Computed values

Task: estimate the r²SCAN result for the Tl3Lu/a-HfSiO4 interface (remark: a learned potential made the glass).
Answer: work function Φ of the detached electrode 3.479 eV and ideal work of separation with unrelaxed surfaces 0.903 J/m2

Q: What does r2SCAN+rVV10 give for the Al2Si2O5(OH)4 homobilayer (remark: this method failed a lab check: normal stiffness)?
A: The normal stiffness per unit area is 94.7 GPa/nm.